| crystal | space group | system | theory | remark | result |
|---|---|---|---|---|---|
| Ti<sub>6</sub>Co<sub>8</sub>Ni<sub>8</sub>Ge<sub>7</sub> | Fm-3m | - | GGA-PBE | - | largest on-site spin moment 0.000 Bohr magnetons |
| GeSb<sub>2</sub>Se<sub>4</sub> | - | atomically thin sheet, +2% uniaxial strain in its plane, at right angles to a shortest lattice vector | r²SCAN | doubtful: the gap is so narrow that the bands may be crossed or inverted | calculated E<sub>g</sub>^dir 0.427 eV |
| MnCo7O12 | P-1 | - | r²SCAN | - | net magnetic moment μ 0.10 Bohr magnetons per atom |
| GaAlAsSb | R3m | +4.5% shear strain between [1-100] and [11-20] | SevenNet-l3i5+D3(BJ) (machine-learned potential) | - | strain energy 4.279 meV/atom; τ<sub>shear</sub> 1.187 GPa |
| W<sub>2</sub>MoS<sub>5</sub>Se | Cm | -1% uniaxial strain along [010] | PET-MAD-S 1.6+D3(BJ) (machine-learned potential) | - | mean atomic volume 18.1 A^3/atom |
| PdCoNi6 | P4/mmm | - | GGA-PBE | - | net magnetic moment μ 0.72 Bohr magnetons per atom |
| Pb<sub>2</sub>NBr | R-3m | - | DFT-LDA | - | average DOS within approximately ±0.2 eV of the Fermi level 0.152 states/eV per atom; mean Fermi speed 5.021 10⁵ m/s |
| Sr<sub>2</sub>TiSnO<sub>6</sub> | I4/m | - | DFT-LDA | - | average electron effective mass 0.58 m_e |